Compound & Space group & Case & Functional & Result \\
\hline
Pb3SSeTe & C2/m & (100) surface, 19.5 Å film & SevenNet-0 (machine-learned potential) & specific surface energy 0.22 J m-2 \\
In4AlAs3Sb2 & Cm & (010) slab, film 4.4 angstroms in thickness & DFT (LDA) & conduction band minimum below the vacuum level 3.78 eV \\